First-principles data

amorphous InGaZnO4 of low density (5.53 g/cm³), Zn atom (with a share of the trapped electrons; neighbours O at 1.88 Å; H at 1.64 Å; nearest metal In at 2.58 Å; 1.64 Å from the defect) at an O vacancy holding one H (charge -1; as H on metal; the missing O was bonded to 1 Ga and 2 Zn; nearest metals Zn at 1.8 Å, Zn at 2.5 Å, Ga at 2.7 Å, Zn at 3.4 Å and Ga at 3.8 Å) | r²SCAN (remark: a learned potential made the glass; metals trap two of the electrons, and in HSE06 such forms are almost never as stable as charge +1) | gain of s electrons in the atom's sphere (relative to the same atom without the defect): 0.11